Computed values

4H-SiC (P63mc), Fe on Si's site, 4H polytype, hexagonal (h) Si site, charge +1, 1 unpaired electron, no free-carrier scattering, 1e20 defects/cm³, averaged over directions / HSE06 (partly with r2SCAN force constants) + T-matrix and Boltzmann transport (remark: the same calculation in r2SCAN missed its lab check on dopants that give free carriers; leaves out scattering by the defect's spin or reorientation; from a small supercell, whose images affect the defect strongly) / lattice thermal conductivity at 300 K (with only the defect's mass change) 304 W/(m K)